DFT results

SevenNet-0 (machine-learned potential) gives cubic MgPtNiAl (space group F-43m) a volume of 14 Å³/atom.
DFT-PBEsol predicts that the (010) surface of InGa2P2Sb (space group Imm2) (8.2 Å film) has a surface energy of 0.6 J/m2.
DFT (LDA) predicts that cubic Cd3SbBr3 (space group Pm-3m) has a density of states within about 0.4 eV of the Fermi level of 0.214 states/eV per atom.
r2SCAN+SOC gives monoclinic Y2Nb16C9 (space group C2/m) (dopant pair: middle) a density of states within about 0.4 eV of the Fermi level of 0.559 states/eV per atom.
DFT-HSE06 predicts that tetragonal RhPdZnAl(110) surface (space group P4mm) (t_film = 6.4 Å) has a work function of 4.6 eV.
MS1 predicts that a sheet of Bi3InSb2Te9 (remark: doubtful) has an electron affinity of 4.5 eV.
DFT-r2SCAN predicts that an indium-for-aluminum substitution (4-fold site) in tetragonal Sr2Pt4CuAl3 (space group P-4m2) (1 out of 12) has a lattice constant a of 4.353 Å, a lattice constant c of 10.31 Å, a mean distance from the doped site to its 4 nearest neighbours of 2.706 Å and a change in volume per atom of 0.989 %.
HSEsol predicts that tetragonal Ca6ZnAl (space group I4/mmm) has a density of states within about 0.2 eV of the Fermi level of 0.594 states/eV per atom.